Simulation summary

rev-vdW-DF2 gives an ordered monolayer of the alcohol C12H26O (R-OH → RO* + H*, R = dodecyl, H* on a surface anion) on bare (010) facet of the β polymorph of Ga$_{2}$O$_{3}$ (1.46 molecules/nm², 1 per cell) (remark: not checked against measurements; the uncoated surface has a lower, rebuilt form; includes a rearrangement of the surface) an energy of reaction per attached molecule starting from the unfunctionalised substrate and the gas (negative if downhill) of -3.36 eV and an energy change per unit area on reaction of the gas with the uncoated surface (negative if energy is released) of -4.9 eV/nm².